When a (110)-oriented Ag8Se surface [I4/mmm] is calculated with r2SCAN+rVV10, the surface energy σ is 1.03 J/m².